Calculated properties

ωB97X-D3(BJ) gives the gas-phase abstraction Cu(dmap)_2 + CH3 → Cu(CH3N(CH3)CHCH(CH3)O)(dmap) + CH4, dmap = 1-dimethylamino-2-propoxide (dmap: 1-dimethylamino-2-propoxide) a C-H distance (reacting bond in the first reactant) of 1.10 Å, a C-H Mayer bond order (reacting bond in the first reactant) of 0.90, a Hirshfeld charge on the Cu in the first reactant of 0.57 e and a Hirshfeld charge on the C at the reaction site in the first reactant of -0.04 e.